HfAgZn, (11-20)-cut slab, film thickness ~9 Å / PBEsol / work function φ 4.59 eV
(101)-oriented Ba₅Ca surface (space group P4/mmm), t_film = 13.7 Å / r2SCAN / work function φ 2.25 eV
(100)-oriented FeCoGa surface (space group I4mm), t_film = 5.7 Å / r2SCAN / work function φ 4.13 eV
(10-10)-oriented CoPt₅ surface (space group P-62m), t_film = 8.2 Å / HSE06 / work function φ 4.92 eV
(100)-oriented AgCu₂Al₂ surface (space group P4/mbm), t_film = 10.7 Å / OFR2 / work function φ 4.42 eV
(10-10)-oriented Os₂B₃ surface (space group P6₃/mmc), t_film = 10.1 Å / r²SCAN+SOC / work function φ 5.18 eV
Y₂Sb, (001)-cut slab, thickness of about 8 Å, with substitution of the outermost Y by Sc / LDA / work function φ 3.37 eV
Pd2NiAu (space group R-3m), (10-10) surface, 5.6 Å film / HISS / work function φ 4.83 eV